r²SCAN predicts that GdCu3Ga2 (space group Cmmm) has a largest atomic moment of 7.10 μB, a magnetisation of 0.00 T, a size of the spin polarisation at Fermi level of 0.0 % and a lead of parallel spins over the best other order of -15 meV per magnetic atom.
r²SCAN gives LaReRh$_{2}$Si$_{2}$ (space group Cmmm, orthorhombic) (remark: the magnetic order is undecided) a largest atomic moment of 0.11 μB, a magnetisation of 0.02 T, a size of the spin polarisation at Fermi level of 20 % and a lead of parallel spins over the best other order of 2 meV per magnetic atom.
PBE predicts that CrSi2B2 (space group Pnnm) has a largest atomic moment of 1.07 μB, a magnetisation of 0.00 T, a size of the spin polarisation at Fermi level of 0.0 % and a lead of parallel spins over the best other order of -15 meV per magnetic atom.
r²SCAN gives WNi (space group I4$_{1}$/amd, tetragonal) a largest atomic moment of 0.52 μB, a magnetisation of 0.41 T, a size of the spin polarisation at Fermi level of 56 % and a lead of parallel spins over the best other order of 26 meV per magnetic atom.
r²SCAN gives CeVB$_{4}$ (space group Cmmm, orthorhombic) a largest atomic moment of 0.76 μB, a magnetisation of 0.00 T, a size of the spin polarisation at Fermi level of 0.0 % and a lead of parallel spins over the best other order of -25 meV per magnetic atom.
r2SCAN+U gives K2NiF4-type Pr$_{2}$NiO$_{4}$ (remark: 4f moments left out) a largest atomic moment of 1.59 μB, a magnetisation of 0.00 T and a lead of parallel spins over the best other order of -147 meV per magnetic atom.
r²SCAN predicts that Hf2FeOs (space group Fm-3m) has a largest atomic moment of 1.12 μB, a magnetisation of 0.00 T, a size of the spin polarisation at Fermi level of 0.0 % and a lead of parallel spins over the best other order of -35 meV per magnetic atom.
r2SCAN+rVV10 predicts that Au$_{2}$TcI$_{6}$ (space group R$\bar{3}$, rhombohedral) has a largest atomic moment of 2.15 μB, a magnetisation of 0.00 T and a lead of parallel spins over the best other order of -28 meV per magnetic atom.
r²SCAN predicts that HgRu2O6 (space group P-31m) has a largest atomic moment of 1.39 μB, a magnetisation of 0.00 T and a lead of parallel spins over the best other order of -111 meV per magnetic atom.
r²SCAN predicts that breathing pyrochlore CuInCr$_{4}$Se$_{8}$ has a largest atomic moment of 2.94 μB, a magnetisation of 0.46 T and a lead of parallel spins over the best other order of 8 meV per magnetic atom.
r²SCAN predicts that CrCl2 (space group Cc) has a largest atomic moment of 3.42 μB, a magnetisation of 0.00 T and a lead of parallel spins over the best other order of -31 meV per magnetic atom. As measured, CrCl2 (Pnnm) has an ordered moment of 3.68 μB (for Cr, 4.2 K).
r2SCAN+U+rVV10 gives CoP$_{2}$I$_{6}$ (space group C2/c, monoclinic) a largest atomic moment of 2.45 μB, a magnetisation of 0.00 T and a lead of parallel spins over the best other order of -10 meV per magnetic atom.